## amorphous InGaZnO4 of low density (5.24 g/cm³), In atom (neighbours O at 2.04, 2.11, 2.13, 2.27 and 2.35 Å; nearest metal Zn at 2.83 Å; 4.79 Å from the defect) at an O vacancy (charge +1; the missing O was bonded to 2 Ga and 2 Zn; nearest metals Ga at 1.7 Å, Zn at 2.1 Å, Zn at 2.3 Å, Ga at 2.6 Å and Zn at 3.5 Å)
HSE06 on r²SCAN geometries results
remark: not checked against measurements; a learned potential made the glass; the structure isn't a minimum in HSE06; this method's Ga and In couplings were 30 to 70% too small in two measured radicals; the isotropic part lacks core polarization; this form is never the stable one in HSE06
isotropic ¹¹⁵In hyperfine coupling: 77.2 MHz
principal ¹¹⁵In hyperfine value (smallest in size): 75.9 MHz
principal ¹¹⁵In hyperfine value (middle in size): 76.0 MHz
principal ¹¹⁵In hyperfine value (largest in size): 79.9 MHz

## amorphous InGaZnO_x (In/Ga/Zn molar ratio 2/1/1), In atom (neighbours O at 2.07, 2.11, 2.12, 2.18 and 2.19 Å; nearest metal In at 3.08 Å; 4.95 Å from the defect) at an O vacancy (charge +1; the missing O was bonded to 2 In and 2 Zn; nearest metals Zn at 2.2 Å, In at 2.2 Å, In at 2.3 Å, Zn at 2.5 Å and Zn at 3.5 Å)
HSE06 on r²SCAN geometries results
remark: not checked against measurements; a learned potential made the glass; it may ionize in a larger cell; this method's Ga and In couplings were 30 to 70% too small in two measured radicals; the isotropic part lacks core polarization; this form is never the stable one in HSE06
isotropic ¹¹⁵In hyperfine coupling: 89.0 MHz
principal ¹¹⁵In hyperfine value (smallest in size): 87.0 MHz
principal ¹¹⁵In hyperfine value (middle in size): 88.0 MHz
principal ¹¹⁵In hyperfine value (largest in size): 92.0 MHz